When Ge5Si (P31m) is calculated with r2SCAN, the computed largest energy gap near the Fermi level is 0.261 eV and the computed HOMO-LUMO gap is 0.261 eV.

We ran r2SCAN+D3(BJ)-ATM on Cd3Zn2Te5 (Cm) and found that its cell volume per atom is 32.0 Å3/atom.

When Y2Ni4AuAs3 (P-4m2) is calculated with HSE06, the DOS within ~0.4 eV of E_F is 0.397 states/eV per atom.

We ran vdW-DF-cx on substitutional hafnium on the scandium site (next to 4 Cu, 7 Ga and 4 Sc) in Sc3Cu2Ga3 (Cmcm) (site fraction 1/18) (remark: doubtful: it includes the strain energy of another functional's geometry) and found that its energy of substitution is 0.39 eV.

When a (001)-oriented NbGaF6 surface (Fm-3m) (13.4 Å thick layer) is calculated with HSE06, the computed E_g (direct) is 3.800 eV.

When a 2D slab of Sn3S4Se2 (C2/m) (N = 2 layers) is calculated with LDA, the energy of cleavage is 0.21 J m⁻².

When a neutral antimony vacancy defect in Ga5As3Sb2 (I-4m2) (30-atom supercell, elemental reference states) is calculated with HSE06 (remark: doubtful: it includes the strain energy of another functional's geometry), the defect formation energy is 3.11 eV.

When a (110)-oriented IrPdCuGa surface (F-43m) (8.4 Å thick layer) is calculated with r2SCAN+SOC, the DOS within ~0.2 eV of E_F is 0.551 states/eV per atom.

When a neutral selenium self-interstitial in MgZn5Se2Te4 (P3m1) (36-atom supercell, elemental reference states) is calculated with PBEsol, the defect formation energy is 1.00 eV.

When a neutral hydrogen self-interstitial in Cs2SiH6 (Fm-3m) (36-atom supercell, elemental reference states) is calculated with LDA (remark: doubtful: it includes the strain energy of another functional's geometry), the defect formation energy is 1.06 eV.

When BaAl2Ge2 (I4/mmm) is calculated with LDA (remark: doubtful: it includes the strain energy of another functional's geometry), the formation enthalpy is -0.46 eV per atom.

When a (110)-oriented BaSrMgIn surface (F-43m) (11.7 Å thick layer) is calculated with PBEsol, the computed E_g is 0.00 eV.

We ran HSE06 on BaSrLi2Bi2Te6 (Pm) and found that its computed E_g is 1.75 eV.

When Sr4YTe5 (I4/m) is calculated with PET-OMAD-S (machine-learned potential), the minimum optical phonon frequency ω_min at the Γ point (imaginary modes negative) is 54.82 1/cm.

When CuAgNb2O6 (P21) is calculated with r2SCAN, the hole eff. mass (directional harmonic avg.) is 3.215 m_0 and the formation energy referenced to the P21/c phases of CuNbO3 and AgNbO3 is 25.06 meV per atom.

When substitutional arsenic on the phosphorus site in Ga2PSb (I-42d) (site fraction 1/10) is calculated with PBEsol, the energy of substitution is 0.14 eV.